First-principles data

N2ScY (P4/mmm), superlattice with 3/3 periodicity / r²SCAN / calculated band-gap energy 0.4 eV
YCu3AsP (P-3m1), 2 + 2 superlattice / LDA / ΔEf -0.6 eV/atom
AsCdPSi (P-4), superlattice with 2/2 periodicity / vdW-DF-C09 / directionally averaged hole effective mass (harmonic mean) 0.211 m_0
ordered ZrMo0.5W0.5Se4 (Pm), superlattice with 2/2 periodicity / HSE06+D3(BJ) (remark: doubtful: it includes the strain energy of another functional's geometry) / ΔEf -0.9 eV/atom